At the GGA-PBE level, Pt2AuAg in Pmm2, No. 25 shows a density of states within about 0.2 eV of the Fermi level of 0.462 states/eV per atom and a mean Fermi velocity of 7.016 10⁵ m/s.
At the r²SCAN level, ScHgGe in F-43m, No. 216 shows a density of states within about 0.2 eV of the Fermi level of 0.693 states/eV per atom and a mean Fermi velocity of 4.493 10⁵ m/s.
According to GGA-PBEsol, FeCoPd in P3m1, No. 156 (-1% axial strain in the [0001] direction) has a density of states within about 0.2 eV of the Fermi level of 1.174 states/eV per atom, a mean Fermi velocity of 2.438 10⁵ m/s, a spin polarisation near the Fermi level of -71.07 %, a largest spin moment on one atom of 2.704 μB, an energy relative to the unstrained cell of 0.811 meV/atom and a uniaxial stress, positive in tension of -2.066 GPa.
At the GGA-PBEsol level, ZrPt2Se6 in P-3m1, No. 164 shows a density of states within about 0.2 eV of the Fermi level of 0.163 states/eV per atom.